Simulation summary

r²SCAN predicts that the (100) surface of ScCu4In in F-43m (ending in Sc over 2 Cu and, on the other side, ending in 2 Cu over In) has a mean E_surf of 1.74 J m-2 and a mean tensile surface stress τ (in-plane average) of 1.8 N/m.
r²SCAN predicts that the ordered W₀.₇₅Mo₀.₂₅(101) surface in Immm, no. 71 (Mo-terminated, with W beneath and, on the other side, W-terminated, with W and W beneath) has a mean E_surf of 3.86 J m-2 and a mean tensile surface stress τ (in-plane average) of 3.8 N/m.
r²SCAN+rVV10 predicts that the Sb₈S₉(0001) surface in R3̄m, no. 166 (S-terminated, with Sb, S, Sb, S and Sb beneath and, on the other side, S-terminated, with Sb, S, Sb, S, S, Sb, S, Sb, S and Sb beneath) has a mean E_surf of 0.15 J m-2, a cleavage energy of 18.6 meV Å⁻² and a mean tensile surface stress τ (in-plane average) of 0.1 N/m.
r²SCAN gives the BaYMn₂O₅(001) surface in P4/mmm, no. 123 (BaO-terminated, with Mn beneath and, on the other side, Mn-terminated, with 2 O beneath) a mean E_surf of 0.89 J m-2 and a mean tensile surface stress τ (in-plane average) of 1.8 N/m.
r²SCAN gives the Ti₃TaN(100) surface in Pm3̄m, no. 221 (TiTa-terminated, with Ti₂N beneath and, on the other side, Ti₂N-terminated, with TiTa beneath) a mean E_surf of 2.04 J m-2 and a mean tensile surface stress τ (in-plane average) of 3.4 N/m.
r²SCAN+rVV10 predicts that the (0001) surface of AgInSe2 in P3m1 (ending in Ag over Se and, on the other side, ending in Se over In) has a mean E_surf of 0.25 J m-2 and a mean tensile surface stress τ (in-plane average) of -0.4 N/m.
r²SCAN gives the BaMg₁₂(110) surface in I4/mmm, no. 139 (BaMg₂-terminated, with 2 Mg beneath and, on the other side, terminated by 2 Mg, with 2 Mg and 2 Mg beneath) a mean E_surf of 0.74 J m-2 and a mean tensile surface stress τ (in-plane average) of 0.5 N/m.
r²SCAN gives a (001) slab of hafnium diarsenide (HfAs₂) in Pnma, no. 62 (As-terminated, with As beneath and, on the other side, As-terminated, with Hf beneath) a mean E_surf of 1.11 J m-2 and a mean tensile surface stress τ (in-plane average) of 2.3 N/m.
r²SCAN gives the Mn₂Ni₃Pt₃(010) surface in Pmmm, no. 47 (Mn₂NiPt-terminated, with Ni₂Pt₂ beneath and, on the other side, Ni₂Pt₂-terminated, with Mn₂NiPt beneath) a mean E_surf of 2.23 J m-2 and a mean tensile surface stress τ (in-plane average) of 1.6 N/m.
r²SCAN predicts that the Bi₃TaO₇(001) surface in C222₁, no. 20 (Bi₂O₃-terminated, with O beneath and, on the other side, O-terminated, with O and BiTa beneath) has a mean E_surf of 0.54 J m-2 and a mean tensile surface stress τ (in-plane average) of 0.2 N/m.
r²SCAN+rVV10 gives the C₁₂H₁₂Br₂N₂Zn(011̄) surface in P1̄, no. 2 (Br-terminated, with H, H (out of 3 H), a half layer of C, C, ZnH (out of ZnCH₂), N, H, CBr, CH₂ (out of CH₃) and 2 C beneath and, on the other side, terminated by H (out of CH₃), with CH (out of ZnCH₂), a half layer of C, N, 2 H (out of 3 H) and CH beneath) a mean E_surf of 0.24 J m-2, an ESS − EV (filled surface states) of 0.39 eV, a depth of empty surface states below the conduction band minimum of 0.39 eV and a mean tensile surface stress τ (in-plane average) of 0.1 N/m.
r²SCAN gives the Bi₆SeO₁₂(101̄1) surface in R3̄, no. 148 (O-terminated, with Se beneath and, on the other side, O-terminated, with Bi beneath) a mean E_surf of 0.52 J m-2 and a mean tensile surface stress τ (in-plane average) of -0.4 N/m.
r²SCAN predicts that the Fe₆AlSi(100) surface in P4/mmm, no. 123 (terminated by 4 Fe, with Fe₂AlSi beneath and, on the other side, Fe₂AlSi-terminated, with 4 Fe beneath) has a mean E_surf of 2.36 J m-2 and a mean tensile surface stress τ (in-plane average) of 2.7 N/m.
r²SCAN predicts that the Ni₃Cu(110) surface in Pm3̄m, no. 221 (terminated by 2 Ni, with NiCu beneath and, on the other side, NiCu-terminated, with 2 Ni beneath) has a mean E_surf of 2.34 J m-2 and a mean tensile surface stress τ (in-plane average) of 1.7 N/m.
r²SCAN gives the Ba₃Zn₄Si₂(201̄) surface in C2/m, no. 12 (terminated by a half layer of Zn, with Ba beneath and, on the other side, terminated by a half layer of Zn, with Zn beneath) a mean E_surf of 0.73 J m-2 and a mean tensile surface stress τ (in-plane average) of 0.2 N/m.
r²SCAN gives the La₂Au₃Ga₄Al(001) surface in P4̄m2, no. 115 (terminated by a half layer of La, with Au beneath and, on the other side, terminated by a half layer of La, with Ga beneath) a mean E_surf of 1.42 J m-2 and a mean tensile surface stress τ (in-plane average) of 0.4 N/m.